{"compound": "Al1 Ga1 Se3", "space_group": "C2/m, No. 12", "system": "sheet, 1 ML", "method": "r2SCAN+D3(BJ)", "electron affinity [eV]": 4.32}
{"compound": "AlCl3 (aluminium trichloride)", "system": "Al-site Zn (Zn_Al) in a sheet, site fraction 1/8", "method": "HISS", "electron affinity [eV]": 8.67}
{"compound": "Cd3 Pb1 S4", "space_group": "Cm, No. 8", "system": "(010) slab, 4.2 Å thick", "method": "DFT (PBEsol)", "remark": "doubtful: this method may have relaxed the cell to another structure than the given one", "electron affinity [eV]": 3.38}
{"compound": "Al3 As4 Ga2 P1", "space_group": "R3m, No. 160", "system": "(11-20) slab, 8.0 Å thick", "method": "r2SCAN+rVV10", "electron affinity [eV]": 4.13}
{"compound": "MgZnO2", "space_group": "P-4m2", "system": "(100) surface, 8.1 Å film", "method": "r2SCAN meta-GGA", "electron affinity [eV]": 3.31}
{"compound": "diamond cubic Si", "space_group": "Fd-3m", "system": "(311) surface, 9.8 Å film, hydrogen-capped", "method": "r2SCAN meta-GGA", "electron affinity [eV]": 3.62}
{"compound": "orthorhombic silver gallium disulfide", "system": "(010) slab, 11.9 Å thick", "method": "GAM", "electron affinity [eV]": 4.05}
{"compound": "Au5BiS4", "space_group": "P-1", "system": "(100) surface, 8.1 Å film", "method": "r2SCAN meta-GGA", "electron affinity [eV]": 4.38}
{"compound": "Rb2HOCl", "space_group": "P21/m", "system": "(100) surface, 12.5 Å film", "method": "r2SCAN meta-GGA", "electron affinity [eV]": 0.55}
{"compound": "Ag1 Br3 Mn1", "space_group": "C2/m, No. 12", "system": "(010) slab, 12.2 Å thick", "method": "HISS", "electron affinity [eV]": 3.61}
{"compound": "KCaSbI6", "space_group": "P312", "system": "(11-20) surface, 15.7 Å film", "method": "HSEsol", "electron affinity [eV]": 3.85}
{"compound": "tetragonal caesium perrhenate", "space_group": "I41/amd, No. 141", "system": "(001) slab, 14.7 Å thick", "method": "r2SCAN meta-GGA", "electron affinity [eV]": 3.19}
{"compound": "Hg2 S3 Se1 Zn2", "space_group": "Cm, No. 8", "system": "(010) slab, 4.0 Å thick", "method": "HSE06 hybrid DFT", "electron affinity [eV]": 3.52}
{"compound": "RbKCl2", "space_group": "Fm-3m", "system": "(110) surface, 8.1 Å film", "method": "DFT (PBEsol)", "electron affinity [eV]": 1.25}
{"compound": "Al2 As2 In1 N1", "space_group": "Cm, No. 8", "system": "(010) slab, 3.7 Å thick", "method": "r2SCAN meta-GGA", "electron affinity [eV]": 3.74}
{"compound": "SrI2", "space_group": "Pbca", "system": "(010) surface, 22.7 Å film", "method": "HSE06 hybrid DFT", "electron affinity [eV]": 2.56}
{"compound": "As4 B2 Ga1 In1", "space_group": "P1, No. 1", "system": "(010) slab, 3.7 Å thick", "method": "HSE06 hybrid DFT", "electron affinity [eV]": 3.74}
{"compound": "α-Ga2O3", "space_group": "R-3c", "system": "(0001) surface, 6.7 Å film", "method": "r2SCAN meta-GGA", "electron affinity [eV]": 3.57, "experiment": "Ga2O3 (β): electron affinity = 4 eV (bulk)"}
{"compound": "S2 Sn1 Sr1", "space_group": "P21/m, No. 11", "system": "(010) slab, 10.4 Å thick", "method": "r2SCAN meta-GGA", "electron affinity [eV]": 3.11}
{"compound": "ZrF4 (zirconium(IV) fluoride)", "space_group": "P21/c, No. 14", "system": "(001) slab, 11.5 Å thick", "method": "DFT (PBEsol)", "electron affinity [eV]": 5.06}
{"compound": "Mo2 S1 Te3", "space_group": "C2/m, No. 12", "system": "sheet, 2-layer stack", "method": "r2SCAN+rVV10", "electron affinity [eV]": 3.79}
{"compound": "Br4 Cs2 I2 Sn1", "space_group": "I4/mmm, No. 139", "system": "(100) slab, 15.9 Å thick", "method": "r2SCAN meta-GGA", "electron affinity [eV]": 5.23}
{"compound": "LiAlSe2 (lithium aluminum diselenide)", "space_group": "I-42d, No. 122", "system": "(110) slab, 10.3 Å thick", "method": "DFT (PBEsol)", "electron affinity [eV]": 3.52}
{"compound": "I1 O2 Pb1 Sb1", "space_group": "Cmcm, No. 63", "system": "(100) slab, 11.5 Å thick", "method": "HSE06 hybrid DFT", "electron affinity [eV]": 4.35}
{"compound": "O4 Pb1 Zr1", "space_group": "I41/a, No. 88", "system": "(110) slab, 7.4 Å thick", "method": "SOGGA", "electron affinity [eV]": 5.11}
{"compound": "KAsF6 (potassium hexafluoroarsenate(V))", "space_group": "C2/m, No. 12", "system": "(010) slab, 15.4 Å thick", "method": "DFT (PBEsol)", "electron affinity [eV]": 4.10}
{"compound": "Bi1 Na3 Sb2 Sr3", "space_group": "P-62m, No. 189", "system": "(10-10) slab, 7.1 Å thick", "method": "MS1", "electron affinity [eV]": 2.50}
{"compound": "Cs1 I3 Ni1", "space_group": "P63/mmc, No. 194", "system": "(10-10) slab, 6.8 Å thick", "method": "HSE06 hybrid DFT", "remark": "not the ground state", "electron affinity [eV]": 2.95}
{"compound": "Al3 Ga1 In1 Sb5", "space_group": "Imm2, No. 44", "system": "(010) slab, 8.8 Å thick", "method": "mBEEF", "electron affinity [eV]": 4.11}
{"compound": "RbKS", "space_group": "Pnma", "system": "(110) surface, 10.6 Å film", "method": "MGGAC", "electron affinity [eV]": 0.64}
{"compound": "Pt1 S1 Sn1", "space_group": "Pca21, No. 29", "system": "(100) slab, 15.3 Å thick", "method": "r2SCAN meta-GGA", "electron affinity [eV]": 4.70}
{"compound": "LuVO4 (lutetium vanadate)", "system": "(001) film, thickness ≈ 8 Å, indices referred to the ordered cell", "method": "HSE12s", "electron affinity [eV]": 4.51}